Simulation summary

compound & case & functional & remark & harmonic wavenumber [cm-1] \\
\hline
α-cristobalite SiO$_2$(101) slab bearing 4.9 single silanols (≡Si-OH) per square nanometer of surface & band of the O-H stretch of hydrogen-bonded OH bonded to Si (one mode per cell) at the reacting site before the step O-HfCl3* + N2H4 → O-HfCl2(NHNH2)* + HCl (earlier: HfCl4 binds at O-H and loses Cl as HCl), 1.6 nm² surface cell & rev-vdW-DF2 & such values missed their lab check in r2SCAN+rVV10 & 3487 \\